Compound, Space group, System, Functional, Remark, Result
Mg4Au5Cu, P4/mmm, -, LDA+SOC, -, density of states within about 0.4 eV of the Fermi energy 0.281 states/eV per atom
Hg2SnCdSe4, Pmn2_1, -, GGA-PBEsol, -, atomic volume 30.5 Å3/atom
Mg3Ir2PdIn3, -, "(10-10) film, about 13 Å thick (on the ordered crystal's own axes), with Al for the outermost In", HSE06, -, density of states within about 0.2 eV of the Fermi energy 0.329 states/eV per atom
Pt2Te3, R-3c, "Pb-for-Pt substitution, 1 in every 12 substituted", r2SCAN+rVV10+SOC, -, density of states within about 0.4 eV of the Fermi energy 0.512 states/eV per atom
RhCoNiAl3, P4mm, "(110) surface, 6.2 Å film", r²SCAN, doubtful: it includes the strain energy of another functional's geometry, specific surface energy 2.01 J m-2
Ni4Zr12Si11Ge, P1, -, mBEEF, -, density of states within about 0.4 eV of the Fermi energy 0.469 states/eV per atom
Ru3NbTaTi, P4mm, "(110) surface, film 4.3 angstroms in thickness", HSE03, -, E_vac − E_F 4.43 eV
Ti3Rh2Pd, P4/mmm, -, MACE-MPA-0 (machine-learned potential), -, atomic volume 15.2 Å3/atom
Bi3Sb3S2Te7, P1, -, r2SCAN+D4, -, electron effective mass m* 0.23 mₑ
Ni5PtCoFe, P4/mmm, "Pb-for-Pt substitution, 1 in every 4 substituted", r²SCAN, -, density of states within about 0.4 eV of the Fermi energy 0.787 states/eV per atom; spin polarization near the Fermi level -62.26 %; total spin moment m_s of the cell 34.47 μ_B; maximum local spin moment 3.167 μ_B
BaSe2O5, C2/c, -, HSE06+D3, -, average interlayer distance d 5.929 Å
SnGeIn4Se8, R3m, "neutral In vacancy (6-fold site), 28-atom simulation cell", LDA, -, density of states within about 0.4 eV of the Fermi energy 0.237 states/eV per atom
BeZn3S4, I-42m, "(100) surface, 10.5 Å film", vdW-DF2, -, E_vac − E_CBM 5.49 eV
Hg2NBr, P6_3/mmc, "Te-for-Br substitution (6-fold site), 1 in every 8 substituted", GGA-PBEsol, "doubtful: the moment doesn't fit the electron count, so bands are partly filled on this k-mesh", total spin moment m_s of the cell 0.625 μ_B; maximum local spin moment 0.357 μ_B
Co3PdNi3, I4mm, "(100) surface, 3.8 Å film", WC, -, E_vac − E_F 4.27 eV
Zr2TaGe6, C222, "(001) surface, 13.9 Å film", r2SCAN+rVV10, -, density of states within about 0.2 eV of the Fermi energy 0.444 states/eV per atom
HgK4P2, R-3m, "(11-20) surface, film 8.4 angstroms in thickness", GGA-PBEsol, -, E_vac − E_CBM 2.41 eV
RhPt2Ga2, P-3m1, "(10-10) surface, 10.7 Å film", r²SCAN, -, mean nearest-neighbour (NN) spacing 2.479 Å; distance between the top and bottom atomic planes of the slab 9.576 Å; closest atom–atom distance 2.396 Å
Au2NaK2CsAs2, Pm, -, SevenNet-l3i5 (machine-learned potential), doubtful: it relaxed to a cell whose proportions differ from the given one's by over 8%, formation energy per atom -0.51 eV/atom
Zr6NO, R-3, "As-for-N substitution, 1 in every 4 substituted", r²SCAN, -, substitution energy 2.98 eV
Sc2TiO5, Cmcm, -, r2SCAN+D3(BJ), -, formation energy per atom -3.69 eV/atom
ScLaP2, R-3m, "(11-20) surface, film 11.9 angstroms in thickness", HSE03, -, density of states within about 0.2 eV of the Fermi energy 0.126 states/eV per atom
Ta2NbCN2, Cm, "neutral N vacancy (next to 4 Nb and 2 Ta), 36-atom cell", GGA-PBEsol, -, density of states within about 0.4 eV of the Fermi energy 0.410 states/eV per atom
Pd2Pt2Ca2P3, I-4m2, -, GGA-PBEsol, -, lowest q = 0 optical phonon frequency ν_opt (minus sign if imaginary) 62.66 cm^-1
Ni4AgCa, I-4m2, -, r²SCAN, -, C33 203.2 GPa; C44 67.09 GPa; Poisson's ratio from the Hill-averaged bulk and shear moduli 0.299; longitudinal sound velocity v_l (polycrystalline) 5.273 km/s; transverse elastic wave velocity in the polycrystal 2.821 km/s; Debye temperature from elastic wave velocities 391.3 K
InAg4Au, P-1, -, BLYP, -, calculated E_g 0.00 eV
ZnPt5Rh4, P4/mmm, "(101) surface, film 10.8 angstroms in thickness", HSE06, -, density of states within about 0.2 eV of the Fermi energy 0.892 states/eV per atom
Hf4S4Se3Te, P3m1, -, vdW-DF3-opt1, -, density of states within about 0.4 eV of the Fermi energy 0.202 states/eV per atom
Ga3ZnAu4Y2, P-4m2, "neutral Au vacancy (site 3 of 3), 30-atom simulation cell", r²SCAN, -, "avg. 1NN radial relaxation around the defect (+ outward, − inward) -0.355 Å; greatest distance moved by any host atom 0.462 Å"
Ag2SiSeTe2, Cmc21, -, r²SCAN, -, hole effective mass m_h* harmonically averaged over directions 0.586 mₑ
InNbMg2, P4/mmm, "neutral Mg antisite on the In site, pure-element reservoirs, 32-atom supercell", PET-OMat-S (machine-learned potential), -, energy of formation 0.63 eV
GaMg3, Pm-3m, "(111) surface, film 12.4 angstroms in thickness", LDA, doubtful, density of states within about 0.2 eV of the Fermi energy 0.409 states/eV per atom